Crystal & Space group & Case & Theory & Result \\
\hline
rutile GeO2 & - & Nb_Ge & r2SCAN & net atomic charge of Nb from Bader analysis, defect charge state +1 2.96 e \\
ordered Mg0.125Zn0.875Se & F-43m, no. 216 & Nb_Zn, chemically ordered alloy, 4b site, 4 Se neighbors, mean bond length 2.47 Å & r2SCAN & net atomic charge of Nb from Bader analysis, defect charge state +3 1.78 e; net atomic charge of Nb from Bader analysis, defect charge state +2 1.65 e; net atomic charge of Nb from Bader analysis, defect charge state +1 1.46 e \\